formula & case & method & remark & result \\
\hline
reaction ScCp2* + AlH(CH3)2Cl* → ScHCp2* + Al(CH3)2Cl* on Al/Sc-terminated Al3Sc(111) & - & rev-vdW-DF2 & this method puts whole depositions too far uphill & reaction energy (each species adsorbed separately) -0.20 eV \\
bare GaN(10-10) & reaction AlCl3(g) → AlCl2* + Cl* (dissociative adsorption; AlCl2 goes to the N atom and Cl to the Ga atom) at two top atoms that surface each other across a trough (bare Ga and bare N), cell cross-section 1.32 nm² parallel to the surface & rev-vdW-DF2//r2SCAN+rVV10 & not checked against measurements & adsorption energy before reaction (negative if bound) -3.05 eV; reaction energy (from the separated reactants to the product) -2.95 eV \\